Computed values

* ThSi in P6₃/mmc, uniaxial [0001] strain of +3%, laterally clamped: PET-OMat-S (machine-learned potential) (remark: without LO-TO splitting) ω_max(Γ) 254 1/cm
* antiperovskite Na₃OCl: PBEsol+D3(BJ) (remark: without LO-TO splitting) ω_max(Γ) 451 1/cm
* cubic K₃Bi in Fm-3m, uniaxial [110] strain of +2%, laterally clamped: rev-vdW-DF2 (remark: without LO-TO splitting) ω_max(Γ) 110 1/cm
* Nb₂TiRe in P2/m, biaxially strained by -1.2% in the (001) plane: PBEsol (remark: without LO-TO splitting) ω_max(Γ) 257 1/cm
* fluorite-type NiSi₂, (001) in-plane biaxial strain of +1.5%, no out-of-plane cell relaxation: MACE-MPA-0 (machine-learned potential) (remark: without LO-TO splitting) ω_max(Γ) 262 1/cm
* TiVO4 in I-4m2: PET-OMat-S (machine-learned potential) (remark: without LO-TO splitting) ω_max(Γ) 596 1/cm
* GeS, nanosheet, strained +0.5% along both in-plane axes: PBE (remark: without LO-TO splitting) ω_max(Γ) 336 1/cm
* InGa₄Sb₅ in Imm2: SevenNet-l3i5 (machine-learned potential) (remark: without LO-TO splitting) ω_max(Γ) 184 1/cm